DFT results

crystal, symmetry, method, "relative change in magnetic moment per unit volumetric strain, (dM/M)/(dV/V)", inverse volume compressibility [GPa]
SnNi9Sc2, P4/mmm, r2SCAN, 1.59, 169
MnCaN2, Pnma, r2SCAN, 2.30, 93.6
Mn4CoZnN2, P-6m2, r2SCAN, 0.80, 124
VS, P-6m2, r2SCAN, 11.5, 127